## elementary step CCHCCHCHCHCO* + * → CCHCHCHCCHC* + O* on Rh(111)
r²SCAN+rVV10//rev-vdW-DF2 results
remark: not checked against measurements; the slab's lower magnetic state isn't used
reaction energy E_rxn, non-interacting separate adsorbates: -0.18 eV

## reaction Al(N(CH3)2)(dmap)* → Al(N(CH3)2)* + dmap* on Al-terminated θ-CuAl2(001), dmap: 1-dimethylamino-2-propoxide
RPBE//rev-vdW-DF2 results
remark: this method puts whole depositions too far uphill
reaction energy E_rxn, non-interacting separate adsorbates: 0.07 eV

## reaction NbH3Cp2* → NbH2Cp2* + H* on Si-terminated NbSi2(10-12)
rev-vdW-DF2 results
remark: this method puts whole depositions too far uphill
reaction energy E_rxn, non-interacting separate adsorbates: -1.08 eV

## the reaction Ru(Me-amd)2(CO)2* + H* → Ru(Me-amd)(CO)2* + HMe-amd* on Ru(0001), HMe-amd: N,N'-dimethylacetamidine, Me-amd: N,N'-dimethylacetamidinate
RPBE//rev-vdW-DF2 results
remark: this method puts whole depositions too far uphill
reaction energy E_rxn, non-interacting separate adsorbates: -0.96 eV

## amorphous InGaZnO4 with 6.9 OH per nm², reaction O-H* + O-Hf(NEtMe)3* → (O)2Hf(NEtMe)2* + HNEtMe (later ligand exchange; following O-H* + Hf(NEtMe)4 → O-Hf(NEtMe)3* + HNEtMe; the grafted Hf is bonded to two O of the surface), 1.16 nm² cell
RPBE//r²SCAN+rVV10 results
remark: not checked against measurements; may be largely strain; one patch of a glass that a learned potential made
pre-desorption reaction energy (to adsorbed products): 0.77 eV

## amorphous HfO2 with 6.7 OH per nm², reaction O-H* + PH2(tBu) → O-PH(tBu)* + H2 (PH2(tBu) = (tert-butyl)phosphine), 1.19 nm² cell
rev-vdW-DF2//r²SCAN+rVV10 results
remark: not checked against measurements; one patch of a glass that a learned potential made; other bonds change too
ΔE, separated reactants → separated products: 0.38 eV

## reaction Mo((CH3)3CN)2(N(CH3)2)2(NH)* → Mo((CH3)3CN)2(HN(CH3)2)(N(CH3)2)N* on Mo/N-terminated β-Mo2N(001)
rev-vdW-DF2 results
remark: this method puts whole depositions too far uphill
reaction energy E_rxn, non-interacting separate adsorbates: 0.07 eV

## surface dissociation step AlH3* + * → AlH2* + H* on Al/Sc-terminated Al3Sc(111)
RPBE//rev-vdW-DF2 results
remark: this method puts whole depositions too far uphill
reaction energy E_rxn, non-interacting separate adsorbates: -0.39 eV

## Al(CH3CH(CH2)CH3)3 + IrCl(CO)3 → Al(CH3CH(CH2)CH3)3Cl + Ir(CO)3 (all species adsorbed, IrAl(110), Al/Ir termination)
rev-vdW-DF2 results
remark: this method puts whole depositions too far uphill; a bond is so stretched that an adsorbate may be little more than its pieces
reaction energy E_rxn, non-interacting separate adsorbates: -0.38 eV

## bare bixbyite In2O3(111), ligand transfer O* + COF2 → O-COF* + F*, which hands F to a top In atom (originally bonded to 5 O), 1.78 nm² cell
HSE06-D3(BJ)//r²SCAN+rVV10 results
remark: not checked against measurements; the ligand ends on another atom
minimum ΔE_rxn over the sites sampled (separated reactants → product): -2.48 eV

## dissociation step *SiH2OH → *SiH2 + *OH on the (110) facet of Mo
r²SCAN+rVV10//rev-vdW-DF2 results
remark: not checked against measurements
reaction energy E_rxn, non-interacting separate adsorbates: -0.38 eV

## splitting of surface-bound BC into surface-bound B and C atoms on (111)-oriented iridium
optB88-vdW//rev-vdW-DF2 results
remark: not checked against measurements
reaction energy E_rxn, non-interacting separate adsorbates: -0.35 eV

## *SiHBr3 → *SiBr3 + *H on C54-TiSi2(111) (Si-terminated)
rev-vdW-DF2 results
remark: not checked against measurements
reaction energy E_rxn, non-interacting separate adsorbates: -0.88 eV

## the reaction Ni(iPr-dad)* → Ni(CH3CH(CH3)NCHCNCH(CH3)CH3)* + H* on Si-terminated NiSi2(111), iPr-dad: 1,4-diisopropyl-1,4-diazabutadiene
RPBE//rev-vdW-DF2 results
remark: this method puts whole depositions too far uphill
reaction energy E_rxn, non-interacting separate adsorbates: 0.07 eV

## surface dissociation step SiCl2I* + * → SiClI* + Cl* on Co/Si-terminated CoSi(100)
rev-vdW-DF2 results
remark: not checked against measurements
reaction energy E_rxn, non-interacting separate adsorbates: -0.07 eV

## reaction CuCl* + SiH3* → Cu* + SiH3Cl* on Cu(111)
RPBE//rev-vdW-DF2 results
remark: this method puts whole depositions too far uphill
reaction energy E_rxn, non-interacting separate adsorbates: 0.53 eV

## bare W(110), reaction pyridine → C5H4N* + H* (by C-H scission), 1.13 nm² cell
optB88-vdW//r²SCAN+rVV10 results
remark: not checked against measurements
reaction energy before product desorption, relative to the separated reactants: -2.83 eV

## Si(111), with one H on each top Si atom, etch step (*Si)3SiBr + Br(g) → (*Si)2SiBr2 + *Si• (Br• breaking the Si-Si back bond), 1.15 nm² cell
rev-vdW-DF2//r²SCAN+rVV10 results
remark: not checked against measurements; its electronic state is in doubt; without the halogen atom's spin-orbit coupling
ΔE_rxn (separated reactants → product): -0.50 eV

## SiH3SiH2(a) → SiH3(a) + SiH2(a), NiSi(111), Ni/Si termination
RPBE//rev-vdW-DF2 results
remark: not checked against measurements
reaction energy E_rxn, non-interacting separate adsorbates: -0.55 eV

## the reaction TaCl5* → TaCl4* + Cl* on N-terminated ε-TaN(10-11)
rev-vdW-DF2 results
remark: this method puts whole depositions too far uphill
reaction energy E_rxn, non-interacting separate adsorbates: -1.78 eV

## surface reaction Si2H6* + Cl* → SiH3SiH2* + HCl* on the Si-terminated (112) surface of tetragonal WSi2
rev-vdW-DF2 results
remark: not checked against measurements
reaction energy E_rxn, non-interacting separate adsorbates: 0.59 eV

## amorphous SiO2 with 4.1 OH groups per square nanometer, reaction O-H* + O-W(NtBu)2(NMe2)* → (O)2W(NtBu)2* + HNMe2 (later ligand exchange; following O-H* + W(NtBu)2(NMe2)2 → O-W(NtBu)2(NMe2)* + HNMe2; the grafted W is bonded to one O of the surface), 1.45 nm² cell
RPBE//r²SCAN+rVV10 results
remark: not checked against measurements; may be largely strain; one patch of a glass that a learned potential made
net reaction energy to the desorbed, separated products: 0.25 eV
pre-desorption reaction energy (to adsorbed products): 0.47 eV
desorption energy of the volatile product: -0.23 eV

## the reaction SiF2CH3* → CH3* + SiF2* on Si-terminated TaSi2(10-12)
r²SCAN+rVV10//rev-vdW-DF2 results
remark: not checked against measurements
reaction energy E_rxn, non-interacting separate adsorbates: 0.12 eV

## reaction of adsorbed H2 with adsorbed Br to give adsorbed HBr and adsorbed H on the Si-terminated (110) surface of Mo3Si
rev-vdW-DF2 results
remark: not checked against measurements
reaction energy E_rxn, non-interacting separate adsorbates: 1.18 eV

## bare (001) face of GaAs with the β-type centered (4×4) reconstruction, reaction AsH3(g) → AsH2* + H* (dissociative adsorption) at the two atoms of one dimer (bare As and bare As), the dimer is the middle one of its block, 1.28 nm² cell
HSE06-D3(BJ)//r²SCAN+rVV10 results
remark: not checked against measurements; other bonds change too
reaction energy ΔE, separated reactants → product: 0.78 eV

## reaction Al(N(CH3)2)2(EtCp)* → Al(N(CH3)2)(EtCp)* + N(CH3)2* on Al/Ni-terminated NiAl(110)
r²SCAN+rVV10//rev-vdW-DF2 results
remark: this method puts whole depositions too far uphill
reaction energy E_rxn, non-interacting separate adsorbates: 0.10 eV

## hydroxylated m-ZrO2(-111) with 4.5 bridging OH/nm², reaction O-H* + Ru(EtCp)2 → O-Ru(EtCp)* + EtCpH (Ru(EtCp)2 = bis(ethylcyclopentadienyl)ruthenium) at a full inhibitor layer of butanethiol (bound by BuSH + OH* → C4H9S* + H2O; 3.0 per nm²), less one molecule per cell,, 1.33 nm² cell
ωB97M-V//r²SCAN+rVV10 results
remark: not checked against measurements; other bonds change too
reaction energy before product desorption, relative to the separated reactants: 1.57 eV
ΔE, separated reactants → separated products: 1.18 eV

## amorphous WO3 with 4.1 OH/nm² (model of the native oxide on W), reaction O-H* + MoCl5 → O-MoCl4* + HCl, 1.46 nm² cell
HSE06-D3(BJ)//r²SCAN+rVV10 results
remark: not checked against measurements; one patch of a glass that a learned potential made
reaction energy before product desorption, relative to the separated reactants: -0.28 eV
ΔE, separated reactants → separated products: 0.13 eV
reaction energy from the separated reactants to the separated products, with the surface annealed: -0.16 eV
ΔE_des (gaseous product): 0.41 eV

## amorphous Al2O3 surface bearing 7.2 OH groups per nm², reaction MoOF4 → MoOF3* + F* at a full inhibitor layer of bis(dimethylamino)dimethylsilane (bound by SiMe2(NMe2)2 + H* → SiC4H12N* + C2H7N; 1.8 per nm²), 1.11 nm² cell
optB88-vdW//r²SCAN+rVV10 results
remark: not checked against measurements; one patch of a glass that a learned potential made; the slab has a lower form
reaction energy before product desorption, relative to the separated reactants: -1.36 eV

## the reaction MoH2Cp2* → MoH2(cyclo[CCHCHCHCH])(Cp)* + H* on Si-terminated tetragonal MoSi2(112)
optB88-vdW//rev-vdW-DF2 results
remark: this method puts whole depositions too far uphill
reaction energy E_rxn, non-interacting separate adsorbates: -1.11 eV

## hydrogenated amorphous silicon carbonitride (SiCN:H) with 39% H (modelled as Si36N22C28H54), reaction Si-CH3 + CH3OH → Si-OCH3 + CH4 of one molecule with one Si-CH3 bond, at one 1.86 Å bond picked for a low product, with the attacked Si bonded to 1 H, 2 N and 1 C, and the leaving C to 3 H and 1 Si at angles of 105°, 107° and 120° to the bond
r²SCAN+rVV10 results
remark: this method missed its lab check on reaction energies; the glass is a bond-switching model
reaction energy ΔE (from the isolated molecule and bare glass, byproduct released as gas, negative if favorable): -1.56 eV

## AlN glass, reaction Al-N + HBr → Al-Br + H-N of one molecule with one Al-N bond, at one 1.86 Å bond picked for a low transition state, with the attacked Al bonded to 4 N, and the leaving N to 4 Al at angles of 86°, 107° and 162° to the bond
rev-vdW-DF2 on r²SCAN+rVV10 geometries results
remark: the same calculation in r2SCAN+rVV10 missed its lab check on reaction energies; a learned potential made the glass; other bonds change too; the search is unsure in glasses with a metal; the molecule falls apart with no barrier; the attacked bond doesn't fully break
overall reaction energy from the free gas molecule and guest-free glass to the product (negative if downhill): 0.21 eV